RhPtCu<sub>2</sub>(11-20) slab (R3m), 4.0 Å thick film by r²SCAN+SOC (remark: doubtful: it includes the strain energy of another functional's geometry) => surface formation energy 2.09 J m-2
ordered YGa<sub>0.75</sub>Al<sub>0.25</sub> (Pmm2), neutral Al<sub>Y</sub> defect (next to 2 Al and 5 Ga), simulation box of 32 atoms by DFT-PBEsol => D(E) averaged from about 0.4 eV below to about 0.4 eV above E<sub>F</sub> 0.804 states/eV per atom
CaAuAgIn(110) slab (F-43m), 4.9 Å thick film by DFT-PBEsol => surface formation energy 0.71 J m-2
MgCd5Ga2 (Amm2) by DFT-PBEsol (remark: doubtful: the cell and its end members may not have kept one structure) => excess enthalpy over a mechanical mixture of Cmcm Mg<sub>3</sub>Ga and Cmcm Cd<sub>3</sub>Ga -21.48 meV per atom